At the r2SCAN+rVV10 level, a (010) slab of Rb2SiP2 (Ibam, #72) shows an ionization energy of 2.2 eV.
According to derived from AMSET without the carriers' screening of phonons (r2SCAN's bands fitted to HSE06's, with spin-orbit coupling), and from the phonons' Boltzmann equation (r2SCAN+rVV10), Mg2ZnSeS2 (Cmc21, #36) has a p-type zT_max at 900 K with κ_lat extrapolated from 300 K of 0.123.
According to phonons at Γ and the response to a field (r2SCAN+rVV10), Cd2SnGeP4 (I-4, #82) has an ε_s (AMSET input) of 13.2 and a ħω_po of 38 meV.
According to r2SCAN, CdZn3S4 (P-43m) has a ΔH_f of -0.9 eV per atom.
At the HSE06 level, Pb3GeO8 (Immm, #71) shows an average linear thermal expansion coefficient at 300 K (HSE06, full QHA) of 8.2 ×10⁻⁶ K⁻¹, an absolute ratio of negative- to positive-Grüneisen mode contributions to thermal expansion at 300 K (HSE06) of 10 %, a HSE06 minimum directional coefficient of thermal expansion α_min at 300 K of 0.3 ×10⁻⁶ K⁻¹ and a largest principal thermal expansion coefficient α_max (HSE06, 300 K) of 11.9 ×10⁻⁶ K⁻¹.
According to PBEsol, a (01-18) slab of Y8TiN6 (R-3, #148) has a surface energy σ of 1.6 J/m^2.
At the r2SCAN+U level, zircon-type YCrO4 shows a mass per unit volume of 4.31 g/cc and an E_hull (compound itself excluded from the hull) of -8 meV atom⁻¹.
According to r2SCAN, YZr3Ir2 (Pmc21, #26) has a mass per unit volume of 9.67 g/cc, an E_hull (compound itself excluded from the hull) of 19 meV atom⁻¹, a cohesion energy of 6.68 eV per atom and a DOS at E_F of 0.85 per eV per atom.
At the r2SCAN+rVV10 level, the (110) surface of In2GeS (I-42d) shows a surface energy σ of 0.6 J/m^2.
At the r2SCAN level, TiNiP2 (Pnma, #62) shows an energy width of the hyperbolic regime of 0.00 eV, a C* of 4, a lightness in CIE L*a*b* colour space of 74.8, a colour coordinate a* of -1, a b* component in CIE L*a*b* color space of 4 and a lowest plasma energy E_p over electric-field directions of 2.79 eV.
At the HSE06 level, Y2SiTe (R-3m) shows a ΔH_f of -1.3 eV per atom.
At the r2SCAN+rVV10 level, ZnIn2GeAs4 (I-42m, #121) shows a BTE-calculated LTC along the a axis at 300 K using r2SCAN of 13.49 W/m·K, a κ_ph(300 K) parallel to b from the Peierls–Boltzmann equation at the r²SCAN level of 13.49 W/m·K, a c-axis lattice thermal conductivity at 300 K from the Boltzmann transport equation with r2SCAN of 13.03 W/m·K, a r2SCAN BTE mean free path Λ_50 at 50% thermal conductivity accumulation at 300 K of 214.1 nm, a κ_L (avg., isotopically pure, 300 K, r2SCAN-BTE) of 13.45 W/m·K and a proportion of heat-carrying phonon scattering due to four-phonon interactions in an r2SCAN BTE calculation at 300 K of 11.1 %.
According to r2SCAN, CdGa5O8 (F-43m) has a variation of reflectance R with polarisation at 633 nm of 0 points and a CIELAB a* − b* of 23.9.
According to r2SCAN, ZnTe (F-43m, #216) has a bulk modulus of 50 GPa. In the lab, it shows a bulk modulus of 50.9 GPa.
According to r2SCAN, hexagonal CrSi2 has a ΔH_f of -0.2 eV per atom. Experimentally, CrSi2 (P6222) has a formation enthalpy of -23 kcal/mol (298 K).
According to r2SCAN with independent particles and HSE06's gap, where absorption reaches 1 per μm, La2Zr2O5S2 (I4/mmm, #139) (remark: 0.71 eV above the gap) has a photon energy at which the absorption coefficient reaches 1 μm⁻¹ of 3.98 eV.